compound, space group, system, theory, remark, result
IGZO, P2/m, "Li_Zn–F_i, Ga and Zn ordered in rows, charge +1, spin 3/2, about C1 symmetry, nucleus: In with 6 O at 2.15 to 2.25 Å, 5.08 Å from the atom with the most spin", PBEsol on HSE06 geometries, -, indium-115 quadrupole coupling constant eQV_zz/h 191 MHz; net spin within the atom's Voronoi cell 0.000 electrons
bixbyite indium(III) oxide, Ia-3, "Ti_In–O_i, charge +2, spin 1/2, on the In site with 6 O at a mean 2.19 Å, about C1 symmetry, nucleus: In with 6 O at 2.13 to 2.24 Å, 4.94 Å from the atom with the most spin", DD-PBE0 on HSE06 geometries, "the sign means little, as η is near 1", indium-115 quadrupole coupling constant eQV_zz/h 91.4 MHz